Simulation summary

1. PdCrO4 (Cmmm): HSE06 maximum local spin moment 2.043 Bohr magnetons